DFT results

At the r²SCAN+rVV10 level, a vanadium-for-tungsten substitution paired with an adjacent hydrogen adatom in free-standing 2H-phase monolayer WS$_2$ (remark: the same atoms are lower as another defect; not checked against measurements) shows a formation energy when neutral (from bcc V, H2 gas and bcc W) of 0.18 eV. According to DFT-HSE06, substitutional Cl at the Se site in a freestanding 2H-WSe$_2$ monolayer under a tensile biaxial strain of 4% (remark: depends on the cell's size; not checked against measurements) has a neutral defect formation energy referenced to Cl$_2$ gas and solid Se of 1.32 eV. According to DFT-HSE06, Cl-site vacancy in a freestanding two-dimensional BiOCl monolayer (remark: not checked against measurements) has an uncharged-defect formation energy (μ from Cl$_2$ gas) of 3.28 eV. At the r²SCAN+rVV10 level, S adsorbed on free-standing single-layer 2H-MoSe$_2$ (remark: not checked against measurements) shows an E$_f$^0 referenced to α-sulfur of 1.31 eV. At the r²SCAN+rVV10 level, 2H-MoTe$_2$ (monolayer, free-standing), defect: adjacent V_Mo + V_Te (remark: not checked against measurements) shows a formation energy when neutral (from bcc Mo and solid Te) of 4.63 eV, a formation energy in charge state 0 with the chemical potentials at the Mo-rich limit of 4.30 eV and a formation energy in charge state 0 with the chemical potentials at the Te-rich limit of 3.96 eV. At the rev-vdW-DF2 level, Sn_BV_N centre in freestanding single-layer hexagonal BN (remark: depends on the cell's size; not checked against measurements) shows a formation energy when neutral (from α-Sn, α-B and N2 gas) of 8.23 eV. At the rev-vdW-DF2 level, GaTe (monolayer, freestanding) with CH in place of one tellurium atom (remark: not checked against measurements) shows a formation energy when neutral (from graphite, H2 gas and solid Te) of 2.33 eV. According to r²SCAN+rVV10, N-for-Se substitution in suspended single-layer GeSe with puckered (phosphorene-like) structure (remark: not checked against measurements) has a neutral defect formation energy referenced to N$_2$ gas and solid Se of 1.76 eV. According to r²SCAN+rVV10, Nb on Mo's site in free-standing monolayer MoS2 (2H) under 4% biaxial tension (remark: a lower bound, as the guest's own compounds aren't counted; not checked against measurements) has an E$_f$ (q = 0, Mo-rich, μ_Nb = μ(bcc Nb)) of -1.05 eV and an E$_f$ (q = 0, S-rich, μ_Nb = μ(bcc Nb)) of -3.68 eV. At the DFT-HSE06 level, Sn-substitutional Be in freestanding ML 1T-SnS$_2$ (remark: not checked against measurements) shows a formation energy when neutral (from hcp Be and α-Sn) of 0.94 eV. According to DFT-HSE06, As substituting for In in free-standing monolayer InSe (remark: not checked against measurements) has a formation enthalpy of the neutral defect relative to solid As and solid In of 2.26 eV. According to rev-vdW-DF2, Se-substitutional F in freestanding ML 1T-PtSe$_2$ (remark: a lower bound, as the guest's own compounds aren't counted; not checked against measurements) has a formation energy of the neutral defect under Pt-rich conditions, with μ_F referenced to F$_2$ gas of -1.18 eV and a formation energy of the neutral defect under Se-rich conditions, with μ_F referenced to F$_2$ gas of -0.74 eV. According to DFT-HSE06, Ti on an outer site of S in free-standing monolayer TiS3 (remark: not checked against measurements) has a formation energy when neutral (from hcp Ti and α-S) of -0.65 eV, a formation energy in charge state 0 with the chemical potentials at the Ti-rich limit of -2.14 eV and a formation energy in charge state 0 with the chemical potentials at the S-rich limit of 3.83 eV. At the r²SCAN+rVV10 level, a vacancy of S beside a vacancy of S in the same plane in free-standing monolayer 1T-PtS2 (remark: not checked against measurements) shows an E$_f$^0 referenced to α-sulfur of 4.07 eV, a formation energy in charge state 0 with the chemical potentials at the Pt-rich limit of 2.97 eV and a formation energy in charge state 0 with the chemical potentials at the S-rich limit of 4.07 eV. According to DFT-HSE06, Sn-substitutional Si in freestanding ML 1T-SnSe$_2$ (remark: a lower bound, as the guest's own compounds aren't counted; not checked against measurements) has a neutral defect formation energy (Sn-rich, Si from diamond-structure Si) of 0.35 eV and a neutral defect formation energy (Se-rich, Si from diamond-structure Si) of -0.87 eV. According to r²SCAN+rVV10, P on Sb's site in free-standing monolayer antimonene (buckled honeycomb) (remark: not checked against measurements) has a formation energy when neutral (from black P and solid Sb) of 0.20 eV and a formation energy when neutral (with Sb from the monolayer itself and the rest from the elements) of 0.39 eV. At the rev-vdW-DF2 level, Zr-substitutional W in freestanding ML 1T-ZrS$_2$ (remark: a lower bound, as the guest's own compounds aren't counted; not checked against measurements) shows an E$_f$ (q = 0, Zr-rich, μ_W = μ(bcc W)) of 4.19 eV and an E$_f$ (q = 0, S-rich, μ_W = μ(bcc W)) of -0.50 eV. At the r²SCAN+rVV10 level, interstitial N inside the layer in free-standing monolayer ZrNCl (β) (remark: not checked against measurements) shows an uncharged-defect formation energy (μ from N$_2$ gas) of 3.51 eV. According to rev-vdW-DF2, an adatom of S on the S face on free-standing monolayer WSSe (Janus 2H) (remark: not checked against measurements) has an E$_f$^0 referenced to α-sulfur of 1.18 eV. According to r²SCAN+rVV10, Si_P in free-standing monolayer phosphorene (remark: not checked against measurements) has a formation energy when neutral (from diamond-structure Si and black P) of 0.88 eV and a formation energy when neutral (with P from the monolayer itself and the rest from the elements) of 0.97 eV. At the rev-vdW-DF2 level, P on Se's site in free-standing monolayer PdSe2 (pentagonal) (remark: not checked against measurements) shows a formation energy when neutral (from black P and solid Se) of 0.58 eV. According to DFT-HSE06, Ge on S's site in free-standing monolayer 1T-HfS2 (remark: a lower bound, as the guest's own compounds aren't counted; not checked against measurements) has a neutral defect formation energy (Hf-rich, Ge from diamond-structure Ge) of 2.13 eV and a neutral defect formation energy (S-rich, Ge from diamond-structure Ge) of 4.79 eV. At the DFT-HSE06 level, Si substituting for Ga in free-standing monolayer GaS (remark: a lower bound, as the guest's own compounds aren't counted; not checked against measurements) shows a neutral defect formation energy (Ga-rich, Si from diamond-structure Si) of 2.12 eV and a neutral defect formation energy (S-rich, Si from diamond-structure Si) of 0.57 eV.